OH-terminated amorphous Al2O3 (7.2 OH nm⁻²), MoO2Br2 adsorbed on a full inhibitor layer of (dimethylamino)trimethylsilane (bound by SiMe3(NMe2) + H* → SiC3H9* + C2H7N; 2.7 per nm²), less one molecule per cell,, 1.11 nm² periodic slab model | transition-state theory on optB88-vdW//r²SCAN+rVV10 (remark: not checked against measurements; one patch of a glass that a learned potential made; the slab has a lower form; with estimated vibrations) | Arrhenius desorption activation energy of the intact molecule at 400 °C: 1.47 eV | log10 of the rate coefficient for molecular desorption in s⁻¹ at 250 °C: 3.2 | log10 of the rate coefficient for molecular desorption in s⁻¹ at 400 °C: 6.4 | log10 of the rate coefficient for molecular desorption in s⁻¹ at 550 °C: 8.4
methylated amorphous SiO2 (a model of SiOCH), with 2.8 Si-CH3 and 1.4 OH per nm², bis(ethylcyclopentadienyl)ruthenium adsorbed on a full inhibitor layer of (diethylamino)trimethylsilane (bound by SiMe3(NEt2) + H* → SiC3H9* + C4H11N; 0.7 per nm²), 1.45 nm² cell | transition-state theory on r²SCAN+rVV10 (remark: not checked against measurements; one patch of a glass that a learned potential made; the slab may have a lower form; with estimated vibrations) | Arrhenius desorption activation energy of the intact molecule at 250 °C: 0.64 eV | lg(A/s⁻¹) for desorption of the undissociated molecule, T = 250 °C: 18.2 | log10 of the rate coefficient for molecular desorption in s⁻¹ at 150 °C: 10.5 | log10 of the rate coefficient for molecular desorption in s⁻¹ at 250 °C: 12.0 | log10 of the rate coefficient for molecular desorption in s⁻¹ at 350 °C: 13.0
bare Ru(0001), tris(dimethylamino)silane adsorbed on a full inhibitor layer of (dimethylamino)trimethylsilane (bound by SiMe3(NMe2) → SiC5H14N* + ½ H2; 1.9 per nm²), less one molecule per cell,, 1.57 nm² cell | transition-state theory on optB88-vdW//r²SCAN+rVV10 (remark: not checked against measurements; with estimated vibrations) | Arrhenius desorption activation energy of the intact molecule at 250 °C: 1.51 eV | log10 of the rate coefficient for molecular desorption in s⁻¹ at 150 °C: 3.0 | log10 of the rate coefficient for molecular desorption in s⁻¹ at 250 °C: 6.5 | log10 of the rate coefficient for molecular desorption in s⁻¹ at 350 °C: 8.8
bare W(110), HfI4 adsorbed on a full inhibitor layer of aniline (bound by aniline → C6H6N* + ½ H2; 2.0 per nm²), less one molecule per cell,, 1.48 nm² cell | transition-state theory on rev-vdW-DF2//r²SCAN+rVV10 (remark: not checked against measurements; with estimated vibrations) | Arrhenius desorption activation energy of the intact molecule at 250 °C: 4.07 eV | log10 of the rate coefficient for molecular desorption in s⁻¹ at 150 °C: -29.7 | log10 of the rate coefficient for molecular desorption in s⁻¹ at 250 °C: -20.5 | log10 of the rate coefficient for molecular desorption in s⁻¹ at 350 °C: -14.2
amorphous Si3N4 with 4.3 NH2 and 4.3 NH per nm², SnCl4 adsorbed, 1.16 nm² cell | transition-state theory on HSE06-D3(BJ)//r²SCAN+rVV10 (remark: not checked against measurements; one patch of a glass that a learned potential made; the slab has a lower form) | Arrhenius desorption activation energy of the intact molecule at 250 °C: 1.59 eV | log10 of the rate coefficient for molecular desorption in s⁻¹ at 150 °C: -1.0 | log10 of the rate coefficient for molecular desorption in s⁻¹ at 250 °C: 2.6 | log10 of the rate coefficient for molecular desorption in s⁻¹ at 350 °C: 5.0 | log10 of the rate coefficient for molecular desorption in s⁻¹ at 450 °C: 6.8
OH-terminated amorphous TiO2 (4.1 OH nm⁻²), MoO2Cl2 adsorbed on a full inhibitor layer of trimethoxy(propyl)silane (bound by Si(nPr)(OMe)3 + H* → SiC5H13O2* + CH4O; 2.0 per nm²), 1.46 nm² periodic slab model | transition-state theory on optB88-vdW//r²SCAN+rVV10 (remark: not checked against measurements; one patch of a glass that a learned potential made; with estimated vibrations) | Arrhenius desorption activation energy of the intact molecule at 400 °C: 1.41 eV | log10 of the rate coefficient for molecular desorption in s⁻¹ at 250 °C: 4.3 | log10 of the rate coefficient for molecular desorption in s⁻¹ at 400 °C: 7.3 | log10 of the rate coefficient for molecular desorption in s⁻¹ at 550 °C: 9.2
a-WO3 with 4.1 OH/nm² (W native oxide model), tetrakis(dimethylamido)hafnium adsorbed on a full inhibitor layer of trimethoxy(propyl)silane (bound by Si(nPr)(OMe)3 + H* → SiC5H13O2* + CH4O; 2.0 per nm²), less one molecule per cell,, 1.46 nm² periodic slab model | transition-state theory on HSE06-D3(BJ)//r²SCAN+rVV10 (remark: not checked against measurements; one patch of a glass that a learned potential made; with estimated vibrations) | Arrhenius desorption activation energy of the intact molecule at 250 °C: 1.02 eV | log10 of the rate coefficient for molecular desorption in s⁻¹ at 150 °C: 6.9 | log10 of the rate coefficient for molecular desorption in s⁻¹ at 250 °C: 9.3 | log10 of the rate coefficient for molecular desorption in s⁻¹ at 350 °C: 10.8
bare Cu(111), (cyclopentadienyl)tris(dimethylamido)hafnium adsorbed on a full inhibitor layer of iodoethane (bound by EtI → C2H5* + I*; 2.7 per nm²), less one molecule per cell,, 1.48 nm² cell | transition-state theory on rev-vdW-DF2//r²SCAN+rVV10 (remark: not checked against measurements; with estimated vibrations) | Arrhenius desorption activation energy of the intact molecule at 250 °C: 0.84 eV | log10 of the rate coefficient for molecular desorption in s⁻¹ at 150 °C: 9.1 | log10 of the rate coefficient for molecular desorption in s⁻¹ at 250 °C: 11.0 | log10 of the rate coefficient for molecular desorption in s⁻¹ at 350 °C: 12.3